Simulation summary

Within PET-MAD-S 1.6 (machine-learned potential), ordered WSi1.5Ge0.5 in Amm2 is found to have a Voigt–Reuss–Hill shear modulus of 162.9 GPa and a Young's modulus (Voigt–Reuss–Hill average) of 381.5 GPa.
ordered Na0.5Li0.5TaO3 in R3 was studied in MACE-MPA-0 (machine-learned potential), where its average volume per atom equals 11.7 Å³/atom.
Within LAK, the (10-10) surface of wurtzite InSb in P63mc (12.1 Å film) is found to have a CBM depth below vacuum of 3.88 eV. Experimentally, InSb (F-43m) has an electron affinity of 4.59 eV (300 K).
Within optB88-vdW, a (11-20)-oriented surface of AgAl in R-3m (slab thickness = 8.9 Å) is found to have a DOS near EF (about ±0.2 eV) of 0.409 states/eV per atom.
A (110)-oriented surface of titania(B) in C2/m (slab thickness = 3.6 Å) was studied in RPBE, where its theoretical band-gap energy equals 3.19 eV. Measurements on TiO2 (TiO2 (B), C2/m) find a band gap of 3.0 eV (n-type).
HfTi3O8 in P2 was studied in GGA-PBEsol, where its theoretical widest gap in the density of states around EF equals 2.773 eV and its theoretical occupied-unoccupied gap equals 2.773 eV.
Within r²SCAN+rVV10, the (001) surface of FeRu in Fd-3m (7.3 Å film) (remark: not the ground state; doubtful: it includes the strain energy of another functional's geometry) is found to have an E_surf of 3.05 J m-2.
Within GGA-PBE, InAlS3 in R3c is found to have a theoretical minimum direct band gap of 1.508 eV.
Within HSEsol, Sn incorporated on the Ga sublattice (SnGa) in ordered AgIn0.5Ga0.5Te2 in I-4 (1/4 substitution) is found to have a largest local magnetic moment (spin contribution) of 0.110 Bohr magnetons.
Rb2KAsClF5 in I4mm was studied in PBEsol+D3(BJ) (remark: doubtful: it includes the strain energy of another functional's geometry), where its ΔE_mix vs. Fm-3m Rb2KAsF6 and Fm-3m Rb2KAsCl6 equals 2.173 meV per atom.
Within r²SCAN, LaPd2As2 in Fmmm is found to have an a-axis length of 6.117 Å, a lattice parameter b of 6.124 Å, a c lattice constant of 10.45 Å, a density of 8.511 g/cc, a mean nearest-neighbour distance of 2.688 Å and a mean bond length at the As site for 5-fold coordination of 2.545 Å.
Within HSE06@PBE, a neutral Ge-on-Si antisite (GeSi) in ordered Ge0.5Si0.5O2 in P21 (24 atoms per supercell) is found to have a theoretical widest gap in the density of states around EF of 5.655 eV and a theoretical occupied-unoccupied gap of 5.655 eV.
Within GGA-PBE, a (001) thin film of tungsten disilicide (thickness of about 8 Å, with substitution of the outermost Si by As) is found to have a DOS near EF (about ±0.2 eV) of 0.659 states/eV per atom.
A (110)-oriented surface of B3 aluminum antimonide (slab thickness = 8.8 Å) was studied in LAK (remark: doubtful: it includes the strain energy of another functional's geometry), where its E_surf equals 0.67 J m-2.
C incorporated on the B sublattice (CB) in AlB2-type hafnium diboride (1/16 substitution) was studied in GGA-PBEsol, where its substitution energy E_sub equals 2.09 eV.
Within LDA, Al3PAs2 in Imm2 is found to have an a-axis length of 3.937 Å, a lattice parameter b of 11.81 Å and a c lattice constant of 5.568 Å.
A (11-20)-oriented surface of MnFeSe2 in P-3m1 (slab thickness = 3.8 Å) was studied in GGA-PBE, where its mean nearest-neighbour distance equals 2.514 Å, its height difference between the highest and lowest nuclei in the film equals 2.812 Å and its min. internuclear distance equals 2.487 Å.
Within r²SCAN, CdZnSiS4 in Imma is found to have an average volume per atom of 19.5 Å³/atom.
Within Stillinger-Weber (force field), ordered Zn0.25Cd0.25Hg0.5S0.75Se0.25 in Pmm2 is found to have an average volume per atom of 24.3 Å³/atom.
Cs2SnBr2I4 in Imm2 was studied in GGA-PBE, where its average volume per atom equals 46.0 Å³/atom.
A (11-20)-oriented surface of B4N2AsP in R3m (slab thickness = 7.4 Å) was studied in LDA (remark: doubtful: it includes the strain energy of another functional's geometry), where its E_surf equals 0.36 J m-2.
Within rVV10, an ultrathin sheet of vulcanite copper(II) telluride (1-layer) is found to have a DOS near EF (about ±0.2 eV) of 0.372 states/eV per atom.
In substituting for Sn in SnSiO4 in Cmmm (1 in 4) was studied in PBE+D3, where its theoretical widest gap in the density of states around EF equals 2.572 eV and its theoretical occupied-unoccupied gap equals 0.000 eV.
A (001)-oriented surface of Al2Cu in Immm (slab thickness = 8.3 Å) was studied in GGA-PBEsol, where its work function equals 4.17 eV.
A neutral S vacancy (VS) (site 3 of 3) in ordered MoS0.75Se1.25 in P3m1 (vs. pure elements, 36 atoms/cell) was studied in r²SCAN+D3(BJ), where its ΔEf equals 3.55 eV.
Within PET-OMat-S (machine-learned potential), Sn2CGe in P63mc is found to have a lowest Γ-point phonon frequency excluding acoustic modes (imaginary reported as negative) of 29.59 cm^-1.
Within GGA-PBE, a (110)-oriented surface of AgSe in F-43m (slab thickness = 12.4 Å) (remark: doubtful: it includes the strain energy of another functional's geometry) is found to have an E_surf of 0.27 J m-2.
Within LDA, a neutral Ge vacancy (VGe) (4-fold site) in CaBe2Ge2 in P4/nmm (30 atoms per supercell) is found to have a DOS near EF (about ±0.4 eV) of 0.158 states/eV per atom.
Within r²SCAN, a (11-20)-oriented surface of InAl2BP4 in P3m1 (slab thickness = 5.6 Å) is found to have a CBM depth below vacuum of 4.66 eV.
Within r²SCAN, P incorporated on the O sublattice (PO) (next to 4 Zn) in ordered Cd0.5Zn0.5O in P3m1 (1/16 substitution) is found to have an a-axis length of 3.429 Å, a c lattice constant of 11.42 Å, a mean dopant–neighbour distance over the 4 closest atoms of 2.271 Å and a volumetric strain based on volume per atom of 3.338 %.
Within GGA-PBEsol, the (010) surface of monoclinic ZrO2 in P21/c (7.8 Å film) is found to have an ionization potential of 3.67 eV.
PtCu2 in P21/m was studied in r²SCAN, where its min. internuclear distance equals 2.553 Å.